First-principles data

monoclinic VCoKSiO6 (space group C2) / r2SCAN+U / mass per unit volume: 3.64 g cm⁻³ / ΔE vs. competing phases: 47 meV atom⁻¹